First-principles data

A neutral vacant zirconium site (Va$_{\mathrm{Zr}}$) in NbZrN$_{2}$ (P$\bar{3}$m1) (32-atom cell, from the pure elements) was studied in PBE, where its formation energy equals 2.91 eV.

Within PBEsol, a neutral O vacancy (site 2 of 4) in GeSiO4 (P21) (24-atom cell, from the pure elements) is found to have a formation energy of 3.05 eV.